Simulation summary

Compound  Symmetry  Functional  Result
tetragonal rubidium cobalt iodide Rb2CoI5  I4mm  r²SCAN+U+rVV10  unsigned on-site spin magnetic moment (Co, w/ SOC) 2.42 μB; net spin magnetic moment including spin–orbit interaction 2.07 μB per formula unit
SrIF  P4/nmm  r²SCAN+rVV10  I NQCC (absolute value) 78.1 MHz; highest I NQR frequency 23.4 MHz; electric field gradient (EFG) Vzz at fluorine nuclei -0.42 ×10²¹ V/m²; F-site field-gradient asymmetry parameter 0.00
tetragonal barium neodymium manganese oxide Ba5Nd8Mn4O21  I4/m  r²SCAN+U  5p orbital population per Ba atom (occupied states) 5.9; occupied Ba 5p band centre relative to the VBM -12.67 eV; 5d orbital population per Nd atom (occupied states) 1.3; occupied Nd 5d band centre relative to the VBM -3.72 eV; 3d orbital population per Mn atom (occupied states) 5.2; occupied Mn 3d band centre relative to the VBM -2.94 eV
monoclinic C8H5BrCl3N3  P21/m  r²SCAN+rVV10  ΔE_hull 317 meV atom⁻¹; cohesive energy Ec 4.65 eV atom⁻¹; mass per unit volume 2.05 g/cm^3
orthorhombic nickel palladium arsenide Ni2PdAs  Cmcm  r2SCAN meta-GGA  As NQCC (absolute value) 37.8 MHz; highest As NQR frequency 21.1 MHz
rhombohedral Ca-Ni-Zn compound Ca3Ni7Zn2  R-3m  r2SCAN meta-GGA  V/N 14.8 Å³/atom
V2F7  P21  r²SCAN+U  E_f -3.01 eV atom⁻¹
trigonal Cs3Sn2GeBr9  P-3m1  r²SCAN+rVV10  5p orbital population per Cs atom (occupied states) 6.0; occupied Cs 5p band centre relative to the VBM -9.43 eV; 5s orbital population per Sn atom (occupied states) 1.9; occupied Sn 5s band centre relative to the VBM -6.57 eV; 5p orbital population per Sn atom (occupied states) 1.6; 4s orbital population per Ge atom (occupied states) 1.9
monoclinic TaSb3O8  Pc  r²SCAN shifted to the HSE06 gap  n(0) 2.18; electronic contribution to the dielectric constant 4.75; refractive index n (λ = 589 nm) 2.25; birefringence Δn at long wavelengths 0.108; birefringence Δn at 589 nm 0.125; Abbe number 23
tetragonal strontium zirconium rhodium antimonide Sr2ZrRh4Sb3  P-4m2  r2SCAN meta-GGA  dNN(Rh–Sb) 2.64 angstrom; dNN(Zr–Rh) 2.69 angstrom; dNN(Sr–Sb) 3.36 angstrom
tetragonal scandium hafnium nitride ScHf4N5  I4/m  r2SCAN meta-GGA  reflectance (λ = 450 nm) 80 %; reflectance (λ = 550 nm) 93 %; reflectance (λ = 633 nm) 95 %; reflectance (λ = 650 nm) 95 %
spinel MgSc2Te4  -  r²SCAN+rVV10 shifted to the HSE06 gap  n(0) 2.86; electronic contribution to the dielectric constant 8.17; refractive index n (λ = 589 nm) 3.64; photon energy at which the direct absorption coefficient reaches 1 μm⁻¹ 1.69 eV; calculated absorption onset relative to the band gap 0.56 eV; photon energy at which the direct absorption coefficient reaches 10 μm⁻¹ 2.23 eV